First-principles data

At the DFT (PBEsol) level, BaB2HfO6 in R-3c shows a conduction-band effective mass of 1.11 m0.
At the DFT (PBEsol) level, tetragonal Mg-La-Zn-Cd compound MgLaZn2Cd in No. 119 (remark: without LO-TO splitting) shows a maximum zone-center phonon frequency (no LO-TO splitting) of 230 1/cm.
At the SCAN level, cubic ordered Al0.75Ga0.25 in No. 221 shows a ΔHf of 0.01 eV per atom.
At the mBJ level, orthorhombic SrPtO3 (strontium platinum oxide) in No. 74 (remark: doubtful) shows a conduction-band effective mass of 1.07 m0.
According to hybrid DFT (HSE06), Sr3BPO3 in P63/mmc (on the lattice of Ba3BPO3) has a calculated minimum direct energy gap of 2.288 eV.
At the DFT (PBEsol) level, monoclinic ordered Sc0.5In0.5N in No. 12 shows a ΔHf of -0.90 eV per atom.
At the hybrid DFT (HSE06) level, Cu2ZnSnSeTe3 in Cm (+2% biaxial strain in the (001) plane) shows a cell volume per atom of 28.0 Å3/atom.
At the PET-OMAD-S (machine-learned potential) level, monoclinic Na2ZnPbSeS3 in No. 8 shows a Hill-averaged shear modulus GH of 5.79 GPa, a Hill-averaged Young's modulus of 16.44 GPa, a Poisson's ratio (Hill) of 0.419, a polycrystalline P-wave velocity of 3.259 km s⁻¹, a transverse elastic wave velocity in the polycrystal of 1.217 km s⁻¹ and a Debye temperature ΘD from the average sound velocity of 138.5 K.
According to hybrid DFT (HSE06), trigonal LaScCu2O4 (lanthanum scandium copper oxide) in No. 164 has a cell volume per atom of 15.6 Å3/atom.
At the DFT (PBEsol) level, příbramite (CuSbSe2) in Pnma shows a calculated minimum direct energy gap of 0.651 eV.
At the hybrid DFT (HSE06) level, orthorhombic BeCdPo2 in No. 31 shows a ρ of 7.228 g/cm^3, an average nearest-neighbor distance of 2.615 angstrom, an a of 4.397 angstrom, a unit cell dimension b of 8.965 angstrom, a c lattice constant of 6.287 angstrom and an average distance from the Po site to its first coordination shell of 2.570 angstrom.
At the PET-OMAD-S (machine-learned potential) level, orthorhombic MgAl2O4 (magnesium aluminum oxide) in No. 74 shows a ΔE relative to Fd-3m of 48.67 meV per atom.